DFT results

CrGeF6 [No. 2], at the lattice parameters of CuGeF6
functional: HISS
magnetic moment: 0.50 μB per atom

PdPbF6 [No. 148], (0001)-plane biaxial strain: -1%
functional: HSE06
remark: doubtful: it relaxed to a cell whose proportions differ from the given one's by over 8%; without LO-TO splitting
highest zone-center phonon: 577 cm⁻¹

Zr2CuPdAl2 [No. 12]
functional: r2SCAN
density: 6.725 g/cm³
mean distance to the nearest neighbour: 2.735 Å
mean distance from Cu to its 6 nearest neighbours: 2.604 Å
mean distance from Pd to its 6 nearest neighbours: 2.608 Å

MgHfRuCu [No. 216]
functional: r2SCAN
phonon-limited resistivity at 300 K: 16.8 μΩ cm

CaSnF6 [No. 225]
functional: r2SCAN
calculated smallest direct gap: 6.669 eV

SrGa2Ge2 [P-3m1]
functional: PBEsol
density of states within about 0.2 eV of the Fermi level: 0.204 states/eV per atom
Drude plasma energy (mean over directions): 3.027 eV
Drude plasma energy (in the basal plane): 3.358 eV
Drude plasma energy (along c): 2.221 eV
resistivity times mean free path, ρλ (mean over directions): 38.16 10⁻¹⁶ Ω m²
resistivity times mean free path, ρλ (in the basal plane): 32.37 10⁻¹⁶ Ω m²

MgYAuGa [No. 216], uniaxial strain ∥ [110]: +1%
functional: PBEsol
remark: without LO-TO splitting
highest zone-center phonon: 217 cm⁻¹

Sr5LaMg2Ag4 [No. 139]
functional: PBEsol
remark: without LO-TO splitting
highest zone-center phonon: 168 cm⁻¹